First-principles data

crystal	symmetry	case	method	result
LiMgN	F-43m	Pb substituting for Li, 1 in 16	r²SCAN	cell length a 5.057 angstrom; average bond length at the dopant site (4 nearest neighbors) 2.469 angstrom; relative variation of the volume per atom 6.082 %
ScZr3Rh12	P4/mmm	Ti substituting for Zr (site 2 of 2), 1 in 6	r²SCAN	cell length a 3.908 angstrom; cell length c 15.64 angstrom; average bond length at the dopant site (12 nearest neighbors) 2.723 angstrom; relative variation of the volume per atom -0.980 %
Tl2LiSbCl6	No. 12	-	HSE06	cell length a 12.66 angstrom; b-axis length 7.334 angstrom; cell length c 7.406 angstrom
NbGeAs	No. 129	-	r²SCAN	cell length a 3.586 angstrom; cell length c 7.944 angstrom; crystallographic density Dx 7.818 g/cm3; average distance from each atom to its closest neighbor 2.667 angstrom; closest atom–atom distance 2.536 angstrom